Simulation summary

Ni3HgAlGa (Pmmm) by vdW-DF3-opt1 → DOS within ~0.4 eV of EF 0.466 states/eV per atom
Au3Co2Fe2Ni5 (Cm) by r²SCAN → DOS within ~0.4 eV of EF 0.726 states/eV per atom, spin polarization P close to the Fermi level -61.43 %, maximum site-projected spin moment 3.223 Bohr magnetons
Ge2Te7Ti2 (C2/m) by r2SCAN-L → DOS within ~0.4 eV of EF 0.517 states/eV per atom
Ag3Au3In5Pd (P3m1) by DFT-LDA → DOS within ~0.4 eV of EF 0.391 states/eV per atom
Al4AsB2N5 (P3m1) by r2SCAN+rVV10 → DOS within ~0.4 eV of EF 0.073 states/eV per atom
Se8TaZr3 (R-3m) by rVV10 → DOS within ~0.4 eV of EF 0.343 states/eV per atom, G_Hill 16.20 GPa, Young's modulus E in the Hill approximation 42.23 GPa, single-crystal elastic constant C11 106.8 GPa, single-crystal elastic constant C12 25.07 GPa, single-crystal elastic constant C13 12.69 GPa
Mo14NbTi (Cmmm), -1.5% [001] uniaxial strain by GGA-PBEsol → DOS within ~0.4 eV of EF 0.583 states/eV per atom, stress along the uniaxial loading direction (positive for tension) -4.454 GPa
Au6CrIn (P4/mmm), treated as non-magnetic by GGA-PBEsol → DOS within ~0.4 eV of EF 1.119 states/eV per atom, ΔE vs. ferromagnetic start 1491 meV per Cr atom
Al6Co6Ti (Immm), -2% biaxial strain parallel to (001) by GGA-PBEsol → DOS within ~0.4 eV of EF 1.087 states/eV per atom, spin polarization P close to the Fermi level -23.31 %, maximum site-projected spin moment 0.391 Bohr magnetons, strain energy per atom 9.171 meV per atom, half-trace of the in-plane stress tensor (compression negative) -6.442 GPa
Ni3O7P (R3m) by vdW-DF2 (remark: not the ground state; doubtful) → DOS within ~0.4 eV of EF 0.627 states/eV per atom
Co4NbTi (R3m) by GGA-PBEsol → DOS within ~0.4 eV of EF 1.442 states/eV per atom, spin polarization P close to the Fermi level -6.20 %, maximum site-projected spin moment 0.249 Bohr magnetons, energy relative to the F-43m ordering 0.818 meV per atom
CoNiSi (Pnma) by mTASK → DOS within ~0.4 eV of EF 0.728 states/eV per atom